| compound | symmetry | system | functional | remark | total magnetization of the cell [Bohr magnetons] | maximum local spin moment [Bohr magnetons] |
|---|---|---|---|---|---|---|
| α-quartz GeO2 | P3_221 | substitutional nitrogen impurity at the oxygen site, 5.56% N doping | PBE | - | 1 | 0.964 |
| InGa3B2P6 | P3m1 | neutral P vacancy (site 5 of 6), 36-atom cell | PBEsol | doubtful: the moment doesn't fit the electron count, so bands are partly filled on this k-mesh | 0.621 | 0.063 |
| InSc4Y3N8 | Pmmm | neutral missing yttrium atom (site 2 of 3), supercell of 32 atoms | PBE | doubtful: the moment doesn't fit the electron count, so bands are partly filled on this k-mesh | 0.564 | 0.113 |
| SnGe15 | P3m1 | neutral Ge vacancy (site 6 of 15), 48-atom cell | PBE | doubtful | 0.495 | 0.083 |
| Al2LuScO6 | P-3m1 | substitutional chlorine impurity at the oxygen site (site 1 of 3), 1 out of 18 | PBE+rVV10L | - | 0.939 | 0.226 |
| Ga3AlAs4 | Pmm2 | neutral Ga vacancy (site 2 of 2), 32-atom cell | PBE | doubtful: the moment doesn't fit the electron count, so bands are partly filled on this k-mesh | 1.86 | 0.266 |
| ZnLi6Cl8 | Fm-3m | neutral zinc antisite on the lithium site, supercell of 30 atoms | PBE | doubtful | 0.111 | 0.042 |
| Mo2SeTe3 | P3m1 | substitutional chlorine impurity at the selenium site (site 2 of 2), 12.5% Cl doping | PBEsol0 | - | 1 | 0.782 |